Simulation summary

compound & space group & system & method & remark & result \\
\hline
GaN(10$\bar{1}$0) slab with each top Ga terminated by a single NH$_2$ and each top N by a single H & - & surface Ga atom (bonded to 3 N, and to O of the adsorbate; 1.9 Å below the adsorbate-free surface's top heavy atom) beside reacted O3 (split into H2NO (with NH2 from the slab, with no bond to the surface) and O2 (on Ga)), coverage = 1.01/nm2 & r2SCAN on r2SCAN+rVV10 geometries & other products may be lower & atoms-in-molecules (AIM) charge on Ga in the ground state 1.68 e; Bader charge of Ga with the core hole (hole charge included) 2.00 e \\
amorphous InGaZnO4 with 6.9 OH per nm² & - & surface Ga atom (bonded to 3 O, and to N of the adsorbate; 1.1 Å below the adsorbate-free surface's top heavy atom) beside the adsorbed product of the step O-H* + O-Hf(NMe2)3* → (O)2Hf(NMe2)2* + HNMe2 (earlier: Hf(NMe2)4 binds at O-H and loses NMe2 as HNMe2), coverage 0.86 per nm² & r2SCAN on r2SCAN+rVV10 geometries & one small patch, and a learned potential made the glass; the surface is metastable, as it has a lower form; the product may have lower forms & atoms-in-molecules (AIM) charge on Ga in the ground state 1.79 e; Bader charge of Ga with the core hole (hole charge included) 2.13 e \\
bare (010)-oriented β-Ga$_2$O$_3$ surface & - & surface Ga atom (bonded to 5 O; 1.7 Å below the adsorbate-free surface's top heavy atom) beside reacted GaEt3 (split into C4H10Ga (on O) and C2H5 (on Ga)), coverage = 0.73/nm2 & r2SCAN on r2SCAN+rVV10 geometries & the surface is metastable, as it has a lower form; other products may be lower & atoms-in-molecules (AIM) charge on Ga in the ground state 1.94 e; Bader charge of Ga with the core hole (hole charge included) 2.31 e \\
single interstitial Ga atom in a-Ta$_2$O$_5$ & - & defect charge +3, ensemble average over cells & r2SCAN & a learned potential made the glass & Bader charge on the gallium (Ga) atom before migration 2.02 e; initial-state total magnetic moment for migration 0.0 μB; distance between Ga and the closest neighboring atom in the initial configuration for migration 1.82 Å; elastic strain energy of the glass network at the start of migration 5.04 eV \\
CuAu-I ordered In$_{0.5}$Ga$_{0.5}$As & P$\bar{4}$m2 & C substituting for As paired with Te substituting for As ($\mathrm{C_{As}}$–$\mathrm{Te_{As}}$), q = 0, mostly random alloy modeled by alternating In/Ga (001) layers & r2SCAN & - & Bader effective charge of an individual Ga atom at a distance of 1.3 Å from the defect center 0.82 e; avg. Bader charge (2 In sites, 3.0 Å from defect center) 0.82 e; avg. Bader charge (2 As sites, 3.3 Å from defect center) -0.70 e; avg. Bader charge (2 In sites, 3.6 Å from defect center) 0.69 e; Bader effective charge of an individual Ga atom at a distance of 3.9 Å from the defect center 0.83 e; Bader effective charge of an individual Ga atom at a distance of 4.6 Å from the defect center 0.66 e \\
hydroxylated monoclinic HfO2(-111), with 2.3 terminal OH, 2.3 bridging OH and 2.3 H2O per nm² & - & Ga atom (in C2H6Ga; bonded to 2 C, and to 2 O of the surface) of the adsorbed product of the step O-H* + GaMe3 → O-GaMe2* + CH4, coverage 0.76 per nm² & r2SCAN on r2SCAN+rVV10 geometries & the product may have lower forms & atoms-in-molecules (AIM) charge on Ga in the ground state 1.51 e; Bader charge of Ga with the core hole (hole charge included) 1.83 e; increase in the adsorbate's Bader electron population with the core hole (an overestimate of the charge transfer) 0.24 \\